Simulation summary

the reaction CHC(C)O* + O* → CC(C)O* + OH* on Mo(111) by optB88-vdW//rev-vdW-DF2 (remark: not checked against measurements) → reaction energy (each species adsorbed separately) 0.99 eV
the reaction SiCl3OCH3* → CH3O* + SiCl3* on Si-terminated TaSi2(10-12) by rev-vdW-DF2 (remark: not checked against measurements) → reaction energy (each species adsorbed separately) -0.78 eV
amorphous HfO2 with 6.7 OH per nm², reaction O-H* + HfCp(NMe2)3 → O-Hf(NMe2)3* + CpH (HfCp(NMe2)3 = (cyclopentadienyl)tris(dimethylamido)hafnium), 1.19 nm² cell by rev-vdW-DF2//r2SCAN+rVV10 (remark: not checked against measurements; one patch of a glass that a learned potential made) → reaction energy (from the separated reactants to the separated products, with the surface annealed) -0.72 eV
the reaction CH3NC(CH3)(O)NCH3* → Me-amd* + O* on Rh(111), Me-amd: N,N'-dimethylacetamidinate by optB88-vdW//rev-vdW-DF2 (remark: not checked against measurements) → reaction energy (each species adsorbed separately) -1.06 eV